{"formula": "Mg₂AgInSe₄", "sg": "I-42m", "case": "+1.5% biaxial strain in the (100) plane", "xc": "DD-r2SCANH", "calculated energy band gap [eV]": 2.59}
{"formula": "PtSe₂O₈", "sg": "C2/m", "xc": "r2SCAN+D3(BJ)", "remark": "doubtful: it relaxed to a cell whose proportions differ from the given one's by over 8%", "conduction-band effective mass [m0]": 1.77}
{"formula": "ZnIn2SnO6", "sg": "R3", "case": "-1.2% uniaxial strain along [0001]", "xc": "HSE06", "calculated energy band gap [eV]": 2.98}
{"formula": "ordered Ga₀.₅Al₀.₅P₀.₂₅As₀.₇₅", "sg": "Fmm2", "case": "+0.75% biaxial strain in the (001) plane", "xc": "r2SCAN", "strain energy E_s [meV per atom]": 0.978, "average in-plane normal stress (+ tensile, − compressive) [GPa]": 0.933}
{"formula": "PbHgTe₂", "sg": "Pmn2₁", "case": "at 1 GPa", "xc": "PBEsol", "cell volume per atom [Å^3/atom]": 30.4}
{"formula": "Bi₃SbS₄Te₂", "sg": "Pm", "xc": "rVV10", "calculated energy band gap [eV]": 0.83}
{"formula": "ordered Sn₀.₂Si₀.₈C", "sg": "I-4m2", "xc": "mBEEF", "E_form [eV/atom]": -0.04}
{"formula": "K2HgSnSe4", "sg": "I-42m", "case": "+3% biaxial strain in the (001) plane", "xc": "HSE06", "strain perpendicular to the (001) plane [%]": -0.509}
{"formula": "Ce₂N₂Se", "sg": "P-3m1", "xc": "r2SCAN", "remark": "without LO-TO splitting", "highest Γ-point phonon frequency [cm^-1]": 468}
{"formula": "Cs2LiAlCl6", "sg": "Fm-3m", "case": "at 1 GPa", "xc": "TPSS", "cell volume per atom [Å^3/atom]": 25.2}
{"formula": "W3MoSe8", "sg": "P-6m2", "case": "+1.2% biaxial strain in the (0001) plane", "xc": "GFN1-xTB (tight binding)", "remark": "doubtful: it relaxed to a cell whose proportions differ from the given one's by over 8%", "min. optical phonon freq. at Γ (imag. as negative) [cm^-1]": 13.92}
{"formula": "Ta₂SiC", "sg": "P6₃/mmc", "xc": "SevenNet-0 (machine-learned potential)", "modulus of rigidity (Hill average) [GPa]": 77.69, "Hill Young's modulus E_H [GPa]": 209.5, "elastic stiffness c11 [GPa]": 302.1, "elastic stiffness c12 [GPa]": 174.0, "elastic stiffness c13 [GPa]": 202.3, "elastic stiffness c33 [GPa]": 311.3}
{"formula": "In₂Al₅As₄Sb₃", "sg": "R3m", "xc": "r2SCAN", "E_form [eV/atom]": -0.39}
{"formula": "MgSnF₆", "sg": "R-3", "xc": "PET-OMat-S (machine-learned potential)", "min. optical phonon freq. at Γ (imag. as negative) [cm^-1]": 77.39}
{"formula": "YPdSi2", "sg": "R-3m", "xc": "r2SCAN", "cell volume per atom [Å^3/atom]": 18.1}
{"formula": "Ca6Se3S2", "sg": "C2/m", "xc": "MACE-MPA-0+D3(BJ) (machine-learned potential)", "cell volume per atom [Å^3/atom]": 26.0}
{"formula": "InScO₃", "sg": "R32", "xc": "HISS", "calculated E_g^dir [eV]": 5.674}
{"formula": "CeSnO₄", "sg": "P4/mmm", "case": "-4.5% biaxial strain in the (001) plane", "xc": "r2SCAN", "strain energy E_s [meV per atom]": 77.14, "average in-plane normal stress (+ tensile, − compressive) [GPa]": -23.88}
{"formula": "AgGa₄AlS₈", "sg": "P-42m", "case": "on the lattice of AgGa4AlSe8", "xc": "PBEsol", "min. optical phonon freq. at Γ (imag. as negative) [cm^-1]": 47.14}
{"formula": "Ba₂ZrGeO₆", "sg": "Fm-3m", "xc": "rigid-ion Morse (force field)", "cell volume per atom [Å^3/atom]": 13.2}
{"formula": "ScAgCd₂", "sg": "Fm-3m", "case": "on the lattice of ScAgZn2", "xc": "SevenNet-l3i5 (machine-learned potential)", "min. optical phonon freq. at Γ (imag. as negative) [cm^-1]": 144.2}
{"formula": "Al3P2As", "sg": "P-4m2", "case": "at 4 GPa", "xc": "PET-OMat-S+D3(BJ) (machine-learned potential)", "cell volume per atom [Å^3/atom]": 20.1}
{"formula": "KAgSe", "sg": "P4/nmm", "case": "+3.6% shear strain between [001] and [110]", "xc": "r2SCAN", "min. optical phonon freq. at Γ (imag. as negative) [cm^-1]": 41.49}
{"formula": "AgAlSnS₄", "sg": "I-4", "case": "on the lattice of AgAlSnSe4", "xc": "r2SCAN", "min. optical phonon freq. at Γ (imag. as negative) [cm^-1]": 50.50, "average ε_∞": 5.287, "zero-frequency electronic refractive index (directional average)": 2.299}
{"formula": "ordered Hf₀.₅Ti₀.₅B₂", "sg": "Immm", "xc": "r2SCAN", "cell volume per atom [Å^3/atom]": 9.3}
{"formula": "ordered Sc₀.₅In₀.₅N", "sg": "R3m", "case": "-0.5% biaxial strain in the (0001) plane", "xc": "PET-MAD-S 1.6+D3(BJ) (machine-learned potential)", "cell volume per atom [Å^3/atom]": 14.8}
{"formula": "Ge2SiC", "sg": "P-4m2", "case": "at 12 GPa", "xc": "TPSS", "cell volume per atom [Å^3/atom]": 15.4}
{"formula": "CuAlSSe", "sg": "I212121", "xc": "SG4", "calculated E_g^dir [eV]": 1.318}
{"formula": "GaBNAs", "sg": "Amm2", "xc": "vdW-DF", "conduction-band effective mass [m0]": 0.62}
{"formula": "BaCuZn₂Ga", "sg": "Imm2", "case": "on the lattice of BaAgZn2Ga", "xc": "HSE06", "electronic DOS in a window of about ±0.2 eV centered on the Fermi energy [states/eV per atom]": 0.374}
{"formula": "CaPd₂Sb", "sg": "R-3m", "case": "on the lattice of SrPd2Sb", "xc": "HSE06", "electronic DOS in a window of about ±0.2 eV centered on the Fermi energy [states/eV per atom]": 0.356, "average band velocity magnitude at E_F [10⁵ m/s]": 7.380}
{"formula": "Cs₃TaSe₂Po₂", "sg": "Fmm2", "xc": "HSE06", "calculated energy band gap [eV]": 2.36}